{"compound": "Sc4Ca2As3O2", "space_group": "No. 139", "method": "r²SCAN", "formation energy per atom [eV/atom]": -2.1}
{"compound": "CdCaCl4", "space_group": "No. 10", "method": "r2SCAN+rVV10", "formation energy per atom [eV/atom]": -2.1}
{"compound": "BiGeTe3", "space_group": "P21/m", "method": "r2SCAN+rVV10", "elastic tensor component C11 [GPa]": 52.3, "elastic tensor component C12 [GPa]": 23.7, "elastic tensor component C13 [GPa]": 24.1, "elastic tensor component C22 [GPa]": 68.2, "elastic tensor component C23 [GPa]": 19.7, "elastic tensor component C33 [GPa]": 39.5}
{"compound": "AgTiZr2O", "space_group": "No. 123", "method": "r²SCAN", "electron occupation of the 2p subshell per oxygen atom": 4.8, "normalized first moment of the occupied O 2p projected density of states about EF [eV]": -7.69}
{"compound": "GaTaSc", "space_group": "No. 129", "method": "r²SCAN", "spectral extent of optical hyperbolicity [eV]": 0.14, "average interband dielectric loss factor ε″ over the 800–2500 nm band": 29}
{"compound": "ScCo4Ga3", "space_group": "P4/mmm", "method": "r²SCAN", "N(EF) [per eV per atom]": 0.32}
{"compound": "Ba2AgCuSe2F2", "space_group": "P-4m2", "method": "r²SCAN", "distance to the convex hull [meV per atom]": 27, "cohesion energy [eV/atom]": 4.45, "theoretical density [g/cc]": 6.19}
{"compound": "VK2Br2F4", "space_group": "No. 69", "method": "HSE06", "calculated band gap [eV]": 2.8}